DFT results

1. CuGeAsS (R3m), (11-20) surface, 9.6 Å film: HSE06 (remark: doubtful: it includes the strain energy of another functional's geometry) surface energy 0.58 J/m²
2. In3P2Sb (Cmc21), (110) surface, 12.7 Å film: HSE06 surface energy 0.45 J/m²
3. MgZr3Co2 (P4/mmm, No. 123), (110)-oriented surface, 8.6 Å thick layer: LDA (remark: doubtful: it includes the strain energy of another functional's geometry) surface energy 1.61 J/m²
4. Ba2MgAu (R3m, No. 160), (11-20)-oriented surface, 4.7 Å thick layer: PET-OMat-S (machine-learned potential) surface energy 0.32 J/m²
5. Ti2Ag5 (I4/mmm, No. 139), (110)-oriented surface, 6.1 Å thick layer: HSE06 (remark: doubtful: it includes the strain energy of another functional's geometry) surface energy 1.42 J/m²
6. WSb2S (C2/m), (110) surface, 12.5 Å film: N12 (remark: doubtful: it includes the strain energy of another functional's geometry) surface energy 0.89 J/m²
7. Ca8RhAg2 (C2/m), (110) surface, 10.0 Å film: HSE06 (remark: doubtful: it includes the strain energy of another functional's geometry) surface energy 0.43 J/m²
8. MoIr2Co (I4/mmm, No. 139), (100)-oriented surface, 3.8 Å thick layer: r²SCAN surface energy 3.12 J/m²
9. B-Ta2O5, (001)-oriented surface, 8.1 Å thick layer: HSE06 surface energy 1.58 J/m²
10. TiTe (Pnma), (010) surface, 11.0 Å film: r2SCAN+rVV10 (remark: doubtful: it includes the strain energy of another functional's geometry) surface energy 1.07 J/m²
11. SrZn2P2 (P-3m1, No. 164), (11-20)-oriented surface, 8.1 Å thick layer: optB86b-vdW (remark: doubtful: it includes the strain energy of another functional's geometry) surface energy 0.85 J/m²
12. BaCrO4 (I41/amd, No. 141), (100)-oriented surface, 11.7 Å thick layer: r²SCAN surface energy 0.26 J/m²
13. Y3RhIn2Al3 (P-62m, No. 189), (10-10)-oriented surface, 12.3 Å thick layer: HSE12 (remark: doubtful: it includes the strain energy of another functional's geometry) surface energy 1.30 J/m²
14. Cu3Nb2O8 (P-1, No. 2), (010)-oriented surface, 9.6 Å thick layer: HSE06 (remark: not the ground state; doubtful: it includes the strain energy of another functional's geometry) surface energy 2.48 J/m²
15. SrZrPI (R3m, No. 160), (11-20)-oriented surface, 4.0 Å thick layer: HSE06 (remark: doubtful: it includes the strain energy of another functional's geometry) surface energy 0.63 J/m²
16. Sc6SbSe5 (C2/m), (010) surface, 11.6 Å film: r²SCAN surface energy 0.88 J/m²